Computed values

At the r2SCAN+rVV10//rev-vdW-DF2 level, HBr adsorbed on Si-terminated Mo3Si(110) precovered with 7.4 Br per nm² (1.35 nm² cell) (remark: the same calculation in rev-vdW-DF2 missed its lab check on clean surfaces) shows an adsorption energy (negative if bound) of -0.28 eV. According to HSE06 on r2SCAN geometries, an O atom (bonded to 4 In; 3.85 Å from the defect) at interstitial H (charge -1; as a hydroxyl; nearest metals Zn at 2.2 Å, In at 2.4 Å, In at 2.5 Å, In at 2.7 Å and In at 3.1 Å) in amorphous In-Zn-O with In:Zn = 5:1 (remark: such values missed their lab check; a learned potential made the glass; the structure isn't a minimum in HSE06; it may ionize in a larger cell; metals trap two of the electrons, and in HSE06 such forms are almost never as stable as charge +1; includes a lasting rearrangement of the glass) has a quadrupole coupling C_Q of ¹⁷O of -2.92 MHz.